## pyrochlore Mn$_2$Sb$_2$O$_7$
PBE+U results
magnetic moment: 0.00 μ_B/atom

## Ge2ZrTiO6 [I4mm], at 10 GPa
DFT-PBEsol results
computed energy gap: 1.41 eV

## CoSBr [Pmmn, #59], on the lattice of RhSBr
rev-vdW-DF2 results
mean nearest-neighbour distance: 2.324 Å
average Co-site bond length (6 nearest neighbors): 2.357 Å

## Ge$_4$S$_7$Se [P3m1, #156]
DFT (LDA) results
remark: doubtful: it includes the strain energy of another functional's geometry
formation energy per atom: -0.33 eV per atom

## barium calcium titanium oxide (BaCaTi$_2$O$_6$) [Amm2, #38]
rSCAN results
m$_h$* (harmonic average over directions): 1.282 m0

## SbBN$_2$ [Cmm2, #35]
rev-vdW-DF2 results
density ρ: 5.236 g/cc
mean nearest-neighbour distance: 1.621 Å
a: 2.806 Å
b-axis lattice constant: 6.190 Å
unit-cell parameter c: 5.865 Å
average Sb-site bond length (3 nearest neighbors): 2.147 Å

## MnP-type NiSi [Pnma, #62]
DFT-PBEsol results
lowest optical phonon frequency at Γ (imaginary shown as negative): 156.1 cm^-1

## zinc scandium oxide (Zn$_2$Sc$_2$O$_5$) [P6$_3$/mmc, #194], -1.5% biaxial strain in the (11-20) plane
DFT-PBE results
computed energy gap: 2.46 eV

## aluminum indium oxide (AlInO$_3$) [R3c, #161]
AM05 results
remark: doubtful
m$_h$* (harmonic average over directions): 2.797 m0

## Rh-Co-Pt compound RhCo$_3$Pt [R3m, #160]
DFT-PBEsol results
formation energy per atom: 0.07 eV per atom

## tetragonal TiBaO$_3$, -0.75% biaxial strain in the (001) plane
rigid-ion Morse (force field) results
remark: doubtful
lowest optical phonon frequency at Γ (imaginary shown as negative): 193.2 cm^-1

## Sr2ZrGeO6 [C2/m]
SevenNet-0 (machine-learned potential) results
atomic volume: 12.9 Å³/atom

## In$_4$GeO$_8$ [C2/m, #12]
rSCAN results
remark: doubtful: it includes the strain energy of another functional's geometry
formation energy per atom: -1.75 eV per atom

## Al$_3$GaP$_2$Sb$_2$ [P-4m2, #115]
r2SCAN+D3(BJ) results
polycrystalline transverse sound velocity: 3.228 km s⁻¹
θ$_D$ from the mean sound velocity: 369.7 K

## Co-Cu compound Co$_3$Cu$_2$ [P3m1, #156], +2% biaxial strain in the (0001) plane, other dimensions held
DFT-PBEsol results
magnetic moment: 0.98 μ_B/atom

## Cu$_2$OSe [P3m1, #156]
DFT-PBE results
atomic volume: 15.8 Å³/atom